1. germanium at the coincidence-lattice interface between the (110) face of Mo and the (0001) face of Ru, ground-state site, 1 solute atom / 1.05 nm², 15:16 surface-cell match, in-plane rotation 24.7°, strain in Ru 3% and 0.9%: r2SCAN (remark: an idealized interface, with no sites tried inside the Ru) nearest Ru neighbor distance of the Ge solute 2.48 Å, nearest Mo neighbor distance of the Ge solute 2.61 Å, Bader partial charge of the Ge impurity atom -0.47 e, Voronoi volume VV of solute Ge 15.7 Å³